Computed values

With PBEsol on HSE06 geometries, we obtain for the Lu_Hf defect in monoclinic HfO2 (charge +1, spin 1, about C1 symmetry, nucleus: Lu with 7 O at 2.15 to 2.35 Å, part of the defect, 2.35 Å from the atom with the most spin) (remark: a lower, rearranged state exists; the isotropic part lacks core polarization) an isotropic ¹⁷⁵Lu hyperfine coupling a of -15.1 MHz and an axial ¹⁷⁵Lu hyperfine coupling b (A∥ = a + 2b) of 4.45 MHz.